| crystal | symmetry | functional | mean atomic volume [A^3/atom] |
|---|---|---|---|
| orthorhombic ordered Hg₀.₅Zn₀.₅Se | Pmn2₁ | Stillinger-Weber (force field) | 25.3 |
| orthorhombic LaPdGe₂ | Cmcm | PET-MAD-S 1.6 (machine-learned potential) | 21.1 |
| KCdFBrCl | Pm | DFT (PBEsol) | 26.7 |
| orthorhombic HfTi₂Fe₃Rh₃Ga₃ | Imm2 | HSE06 hybrid DFT | 13.4 |
| tetragonal CaHfV₂O₈ | I4̄m2 | HSE06 hybrid DFT | 12.4 |
| orthorhombic SrZrN₂ | Imma | HSE03+SOC | 14.5 |
| orthorhombic NaLiB₂C₂ | Pmm2 | HSEsol | 8.6 |
| monoclinic InAlGa₂As₂Sb₂ | Cm | DFT (PBEsol) | 27.0 |